Calculated properties

formula; system; theory; remark; calculated band gap of the slab (before the kick) [eV]
Si(111), with one H on each top Si atom, then modified (added HF: 2.6 per nm²); recoil ejection of H from the surface, kick along the outward normal to the H atom, which has 1 H-Si bond to the surface and lies 1.44 Å below the highest atom, 1.15 nm² cell at 0 K; r2SCAN; on a coarse k-mesh that may miss the band edges; 1.56